First-principles data

compound, case, method, remark, result
bare (0001)-oriented cobalt surface, "Cl atom (bonded to 3 Co of the surface; one of 4 alike) of reacted SnCl4 (split into Sn (on Co) and 4 × Cl (on Co)), coverage 1.19 per nm²", PBEsol ΔSCF on r2SCAN+rVV10 geometries, not checked against measurements; other products may be lower, "core-level Cl 2p3/2 binding-energy shift (relative to Cl bonded to Sn in gaseous SnCl4, after adding the adsorbate-free surface's work function) -2.46 eV"
"Ir(111), with a quarter layer of O in fcc hollows (2×2)", "Cl atom (bonded to S; one of 2 alike) of intact adsorbed SOCl2, coverage 0.98 per nm²", r2SCAN ΔSCF on r2SCAN+rVV10 geometries, "not checked against measurements; at best metastable, as a reacted form is lower", "core-level Cl 2p3/2 binding-energy shift (relative to Cl bonded to S in gaseous SOCl2, after adding the adsorbate-free surface's work function) -2.81 eV; initial-state part of the Cl 2p3/2 shift (relative to Cl bonded to S in gaseous SOCl2, after adding the adsorbate-free surface's work function) 0.18 eV; final-state (screening) part of the Cl 2p3/2 shift (relative to Cl bonded to S in gaseous SOCl2, after adding the adsorbate-free surface's work function) -2.99 eV"
β-Si3N4 (10-10) surface without adsorbates, "Cl atom (bonded to Hf, and to Si of the surface; one of 2 alike) of intact adsorbed HfCl4, coverage 0.76 per nm²", r2SCAN ΔSCF on r2SCAN+rVV10 geometries, "not checked against measurements; partly dissociated, with a bond stretched by over 18%; at best metastable, as a reacted form is lower", core-level Cl 2p3/2 binding-energy shift (relative to Cl bonded to Hf in gaseous HfCl4) 0.08 eV; initial-state part of the Cl 2p3/2 shift (relative to Cl bonded to Hf in gaseous HfCl4) 1.27 eV; final-state (screening) part of the Cl 2p3/2 shift (relative to Cl bonded to Hf in gaseous HfCl4) -1.19 eV
clean TiN(100) surface, "Cl atom (bonded to Ti of the surface) of the adsorbed product of the step TiCl4 → TiCl3* + Cl*, coverage 0.86 per nm²", r2SCAN ΔSCF on r2SCAN+rVV10 geometries, not checked against measurements; not fully relaxed in its magnetic state; the product may have lower forms, "core-level Cl 2p3/2 binding-energy shift (relative to Cl bonded to Ti in gaseous TiCl4, after adding the adsorbate-free surface's work function) -5.37 eV; initial-state part of the Cl 2p3/2 shift (relative to Cl bonded to Ti in gaseous TiCl4, after adding the adsorbate-free surface's work function) -3.29 eV; final-state (screening) part of the Cl 2p3/2 shift (relative to Cl bonded to Ti in gaseous TiCl4, after adding the adsorbate-free surface's work function) -2.08 eV"
bare (111) surface of cubic bixbyite In2O3, "Cl atom (bonded to 2 In of the surface) of reacted BCl3 (split into BCl2 (on O) and Cl (on In)), coverage 0.56 per nm²", HSE06 ΔSCF on r2SCAN+rVV10 geometries, not checked against measurements; other products may be lower, core-level Cl 2p3/2 binding-energy shift (relative to Cl bonded to B in gaseous BCl3) -3.42 eV
"bare Si(100), with buckled dimers (p(2×2))", "Cl atom (bonded to Si of the surface) of the adsorbed product of the step SiCl3* → SiCl2* + Cl* (earlier: Si2Cl6 dissociates at its bond to SiCl3; SiCl3 = trichlorosilyl), coverage 0.85 per nm²", HSE06 ΔSCF on r2SCAN+rVV10 geometries, not checked against measurements; the product may have lower forms, core-level Cl 2p3/2 binding-energy shift (relative to Cl bonded to Si in gaseous Si2Cl6) -2.54 eV
fluorinated wurtzite-phase ZnO(10-10) carrying 11.9 F/nm², "Cl atom (bonded to 2 Zn of the surface) of reacted AlCl3 (split into AlCl2 (on F and O) and Cl (on Zn)), coverage 0.75 per nm²", r2SCAN ΔSCF on r2SCAN+rVV10 geometries, "not checked against measurements; the surface is metastable, as it has a lower form; other products may be lower", core-level Cl 2p3/2 binding-energy shift (relative to Cl bonded to Al in gaseous AlCl3) -0.84 eV; initial-state part of the Cl 2p3/2 shift (relative to Cl bonded to Al in gaseous AlCl3) 0.81 eV; final-state (screening) part of the Cl 2p3/2 shift (relative to Cl bonded to Al in gaseous AlCl3) -1.65 eV
"ZrO2(-111) (monoclinic, clean surface)", "Cl atom (in Cl3Si; bonded to Si, and to Zr of the surface; Cl-Si 2.13 Å, Cl-surface Zr 3.11 Å) of the adsorbed product of the step SiCl3* → SiCl2* + Cl* (earlier: Si2Cl6 dissociates at its bond to SiCl3; SiCl3 = trichlorosilyl), coverage 0.75 per nm²", HSE06 ΔSCF on r2SCAN+rVV10 geometries, not checked against measurements; the product may have lower forms, core-level Cl 2p3/2 binding-energy shift (relative to Cl bonded to Si in gaseous Si2Cl6) -2.72 eV
"HfO2(001) (monoclinic, clean surface)", "Cl atom (bonded to Zr, and to Hf of the surface; one of 2 alike) of intact adsorbed ZrCl4, coverage 0.95 per nm²", HSE06 ΔSCF on r2SCAN+rVV10 geometries, "not checked against measurements; the surface is metastable, as it has a lower form; partly dissociated, with a bond stretched by over 18%; a bond of the surface opens", core-level Cl 2p3/2 binding-energy shift (relative to Cl bonded to Zr in gaseous ZrCl4) -1.86 eV
bare (110)-oriented tantalum surface, "Cl atom (bonded to 3 Ta of the surface; one of 5 alike) of reacted Si2Cl6 (split into ClSi (on Ta), 5 × Cl (on Ta) and Si (on Ta)), coverage 0.81 per nm²", PBEsol ΔSCF on r2SCAN+rVV10 geometries, not checked against measurements; other products may be lower, "core-level Cl 2p3/2 binding-energy shift (relative to Cl bonded to Si in gaseous Si2Cl6, after adding the adsorbate-free surface's work function) -1.97 eV"
(0001) face of AlN with three quarters of its outermost aluminum atoms bound to OH and the remainder to H2O, "Cl atom (bonded to Si; accepting 2 H bonds from O; one of 2 alike) of intact adsorbed SiCl4, coverage 1.00 per nm²", HSE06 ΔSCF on r2SCAN+rVV10 geometries, "not checked against measurements; the slab has an unscreened polarization field; the surface is metastable, as it has a lower form; partly dissociated, with a bond stretched by over 18%; a bond of the surface opens", core-level Cl 2p3/2 binding-energy shift (relative to Cl bonded to Si in gaseous SiCl4) -3.44 eV
"Al2O3 (amorphous, bare surface)", "Cl atom (in BCl2; bonded to B, and to Al of the surface) of reacted BCl3 (split into BCl2 (on Al and O) and Cl (on Al)), coverage 0.90 per nm²", PBEsol ΔSCF on r2SCAN+rVV10 geometries, "not checked against measurements; one small patch, and a learned potential made the glass; other products may be lower", core-level Cl 2p3/2 binding-energy shift (relative to Cl bonded to B in gaseous BCl3) -1.05 eV
clean GaN(10-10) surface, "Cl atom (bonded to Ga of the surface) of reacted AlCl3 (split into AlCl2 (on Ga and N) and Cl (on Ga)), coverage 1.01 per nm²", r2SCAN ΔSCF on r2SCAN+rVV10 geometries, not checked against measurements; other products may be lower, core-level Cl 2p3/2 binding-energy shift (relative to Cl bonded to Al in gaseous AlCl3) -3.37 eV; initial-state part of the Cl 2p3/2 shift (relative to Cl bonded to Al in gaseous AlCl3) -1.40 eV; final-state (screening) part of the Cl 2p3/2 shift (relative to Cl bonded to Al in gaseous AlCl3) -1.97 eV
bare Cu2O(111), "Cl atom (bonded to Cu of the surface) of reacted Si(nPr)Cl3 (split into C3H7Cl2Si (on Cu and O) and Cl (on Cu)), coverage 0.81 per nm²", PBEsol ΔSCF on r2SCAN+rVV10 geometries, "not checked against measurements; another termination may be more stable; the surface is metastable, as it has a lower form; includes a rearrangement of the slab; other products may be lower", core-level Cl 2p3/2 binding-energy shift (relative to Cl bonded to Si in gaseous Si(nPr)Cl3) -2.93 eV
pristine hexagonal La2O3(0001), "Cl atom (bonded to Hf, and to La of the surface; one of 2 alike) of intact adsorbed HfCl4, coverage 0.83 per nm²", r2SCAN ΔSCF on r2SCAN+rVV10 geometries, "not checked against measurements; a little less sure, as it converged slowly", core-level Cl 2p3/2 binding-energy shift (relative to Cl bonded to Hf in gaseous HfCl4) -2.65 eV; final-state (screening) part of the Cl 2p3/2 shift (relative to Cl bonded to Hf in gaseous HfCl4) -1.08 eV
bare Au(111), "Cl atom (bonded to 3 Au of the surface) of the adsorbed product of the step TiCl4 → TiCl3* + Cl*, coverage 0.86 per nm²", PBEsol ΔSCF on r2SCAN+rVV10 geometries, not checked against measurements; the real surface's full reconstruction is left out; the product may have lower forms, "core-level Cl 2p3/2 binding-energy shift (relative to Cl bonded to Ti in gaseous TiCl4, after adding the adsorbate-free surface's work function) -3.19 eV"
bare (110)-oriented copper surface, "Cl atom (bonded to 2 Cu of the surface) of the adsorbed product of the step SiH2Cl2 → SiH2Cl* + Cl*, coverage 0.93 per nm²", r2SCAN ΔSCF on r2SCAN+rVV10 geometries, not checked against measurements; the product may have lower forms, "core-level Cl 2p3/2 binding-energy shift (relative to Cl bonded to Si in gaseous SiH2Cl2, after adding the adsorbate-free surface's work function) -3.95 eV; initial-state part of the Cl 2p3/2 shift (relative to Cl bonded to Si in gaseous SiH2Cl2, after adding the adsorbate-free surface's work function) -0.84 eV; final-state (screening) part of the Cl 2p3/2 shift (relative to Cl bonded to Si in gaseous SiH2Cl2, after adding the adsorbate-free surface's work function) -3.11 eV"
bare (111)-oriented platinum surface, "Cl atom (in Cl4Ta; bonded to Ta, and to Pt of the surface; one of 2 alike) of the adsorbed product of the step TaCl5 → TaCl4* + Cl*, coverage 0.94 per nm²", PBEsol ΔSCF on r2SCAN+rVV10 geometries, not checked against measurements; the program warned about the relaxation's electronic state; the product may have lower forms, "core-level Cl 2p3/2 binding-energy shift (relative to Cl bonded to Ta in gaseous TaCl5, a mean over 5 such atoms, after adding the adsorbate-free surface's work function) -2.10 eV"
"bare Ge(100), with buckled dimers (p(2×2))", "Cl atom (bonded to Ta; Cl-Ta 2.26 Å) of intact adsorbed TaCl5, coverage 0.78 per nm²", PBEsol ΔSCF on r2SCAN+rVV10 geometries, "not checked against measurements; less sure, as electrons probably drifted into a level that the hole pulls down", "core-level Cl 2p3/2 binding-energy shift (relative to Cl bonded to Ta in gaseous TaCl5, a mean over 5 such atoms) -1.73 eV"
α-cristobalite SiO2(101) surface with 4.9 single silanol groups per nm², "Cl atom (in Cl2H2O2V; bonded to V) of the adsorbed product of the step O-VOCl2* + H2O → O-VCl2(OH)2* (earlier: VOCl3 binds at O-H and loses Cl as HCl), coverage 0.61 per nm²", HSE06 ΔSCF on r2SCAN+rVV10 geometries, not checked against measurements; the product may have lower forms, core-level Cl 2p3/2 binding-energy shift (relative to Cl bonded to V in gaseous VOCl3) -0.94 eV
gaseous hexachlorodisilane (Si2Cl6), "Cl atom (bonded to Si; one of 6 alike), isolated molecule", all-electron r2SCAN ΔSCF on r2SCAN+rVV10 geometries, -, core-level Cl 2p3/2 binding-energy shift (relative to Cl bonded to H in gaseous HCl) -0.89 eV
uncovered (111) face of CoSi2 with a terminal silicon–cobalt–silicon trilayer, "Cl atom (bonded to Mo, and to Si and Co of the surface) of intact adsorbed MoOCl4, coverage 0.91 per nm²", PBEsol ΔSCF on r2SCAN+rVV10 geometries, "not checked against measurements; partly dissociated, with a bond stretched by over 18%; at best metastable, as a reacted form is lower", "core-level Cl 2p3/2 binding-energy shift (relative to Cl bonded to Mo in gaseous MoOCl4, after adding the adsorbate-free surface's work function) -1.94 eV"
bare Al(111), "Cl atom (bonded to 2 Al of the surface; one of 2 alike) of the adsorbed product of the step WCl4* → WCl3* + Cl* (earlier: WCl5 dissociates at its bond to Cl), coverage 0.91 per nm²", RPBE ΔSCF on r2SCAN+rVV10 geometries, not checked against measurements; the product may have lower forms, "core-level Cl 2p3/2 binding-energy shift (relative to Cl bonded to H in gaseous HCl, after adding the adsorbate-free surface's work function) -4.35 eV"
p(2×2) asymmetric-dimer phase of clean Si0.5Ge0.5(100), "Cl atom (bonded to Si, and to Si of the surface) of intact adsorbed SiMe3Cl, coverage 0.82 per nm²", PBEsol ΔSCF on r2SCAN+rVV10 geometries, "not checked against measurements; one random arrangement of the alloy; at best metastable, as a reacted form is lower", core-level Cl 2p3/2 binding-energy shift (relative to Cl bonded to Si in gaseous SiMe3Cl) -0.23 eV